Simulation summary

With r²SCAN, we obtain for the Zr2KN2Se2 (01-15) surface [No. 166] a surface energy σ of 0.57 J m-2. With r²SCAN, we obtain for the AlRe4V3 (102) surface [No. 139] an E_vac − E_F of 4.36 eV. With r²SCAN, we obtain for Sc4Ce3N8 [No. 166] a mean atomic volume of 14.0 Å³/atom. Calculations on the GaPdBa2O2 (001) surface [No. 129] with r²SCAN yield a surface energy σ of 0.47 J m-2. With r2SCAN+rVV10, we obtain for GdAg8In7Te12Se4 [P1] a mean atomic volume of 32.2 Å³/atom. Calculations on LaAsS [No. 62] (temperature: 300) with Boltzmann equation in r2SCAN+rVV10 yield a BTE-calculated mean phonon thermal conductivity κ_ph at 300 K using the r²SCAN functional of 5.14 W m⁻¹ K⁻¹, a smallest eigenvalue of the κ_L tensor at 300 K (r2SCAN-BTE) of 3.41 W m⁻¹ K⁻¹, a max/min LTC anisotropy at 300 K (DFT-r2SCAN + BTE) of 1.88, a mean fractional phonon linewidth at T = 300 K from r²SCAN Boltzmann transport calculations of 0.78 % and a Wigner coherence term as a fraction of the total lattice thermal conductivity at 300 K (r2SCAN, Boltzmann transport) of 3.27 %. With r2SCAN+rVV10, we obtain for DyNaO2 [No. 227] an enthalpy of formation of -3.11 eV per atom. With PBEsol, we obtain for CuCsSiTe2S [No. 20] a calculated E_g^dir of 1.69 eV. With r²SCAN, we obtain for the VAg2KS4 (301) surface [No. 121] a surface energy σ of 0.29 J m-2. Calculations on Rh2Y [No. 194] with r²SCAN yield a G-modulus of 55 GPa and a Young's modulus of elasticity of 149 GPa. With r²SCAN, we obtain for TiNbC2 [R-3m] a total magnetic moment per atom of 0.00 μB per atom. With r²SCAN, we obtain for Al10Ni9Na [No. 156] (spin-unpolarized) a mean atomic volume of 13.3 Å³/atom. With r2SCAN+rVV10, we obtain for Au2CaTe2 [No. 164] a calculated band gap of 0.00 eV. Calculations on NiMgO3 [No. 163] with r2SCAN+rVV10 yield an enthalpy of formation of -1.78 eV per atom. Calculations on the hollandite Ti6BaO12 (100) surface [No. 87] with r2SCAN+U yield a surface energy σ of 0.75 J m-2. Calculations on Sn3Hf [No. 136] with PBEsol yield a mass density of 8.26 g/cm^3, a ΔE vs. competing phases of 134 meV per atom and a DOS at E_F of 0.38 per eV per atom. Calculations on W2TaScC4 [No. 166] with r²SCAN yield a mass density of 12.20 g/cm^3, a ΔE vs. competing phases of 143 meV per atom, a cohesive energy E_c of 7.66 eV per atom and a DOS at E_F of 0.26 per eV per atom. With HSE06, we obtain for In4N3F3 [No. 199] a mean atomic volume of 14.0 Å³/atom. Calculations on a H_i center in Mg14ScY [No. 38] with r²SCAN yield an interstitial hydrogen binding energy of 0.48 eV, a relaxation volume of one H interstitial of 1.6 Å³ and a total magnetic moment of the cell with one extra H atom relative to the pristine cell of 0.00 μB. Calculations on the Sn4Cu4Ti3 (100) surface [No. 121] with r²SCAN yield an E_vac − E_F of 4.27 eV. With r²SCAN, we obtain for Ni4HfP4 [No. 123] a mean atomic volume of 13.9 Å³/atom. Calculations on Y2O6 [No. 2] with r²SCAN yield an enthalpy of formation of -2.26 eV per atom. With r2SCAN+rVV10, we obtain for Au2CdO4 [No. 88] a G-modulus of 52 GPa and a Young's modulus of elasticity of 138 GPa. Calculations on Ir6ThY6 [No. 107] with r²SCAN yield a mean atomic volume of 21.6 Å³/atom. Calculations on KCsSiAs2 [No. 12] with r2SCAN+rVV10 yield a bulk elastic modulus of 21 GPa. Calculations on TiRu2Si [No. 225] with r2SCAN+rVV10 yield a G-modulus of 153 GPa and a Young's modulus of elasticity of 387 GPa. Calculations on Ni2MgO4 [No. 91] with r2SCAN+U yield a G-modulus of 68 GPa and a Young's modulus of elasticity of 181 GPa. Calculations on TlSr2ScV2O10 [P-1] with r²SCAN yield an enthalpy of formation of -2.79 eV per atom. Calculations on Pt3Zr3Sb4 [No. 220] with r²SCAN yield a bulk elastic modulus of 136 GPa. With HSE06, we obtain for Mo3WTe8 [No. 194] a calculated E_g^dir of 1.28 eV and a calculated E_g (with SOC) of 1.12 eV. With r²SCAN, we obtain for Mo5As2P4 [No. 160] a mean atomic volume of 15.6 Å³/atom. With r²SCAN, we obtain for BaPbAl4O14B4 [No. 2] a bulk elastic modulus of 51 GPa.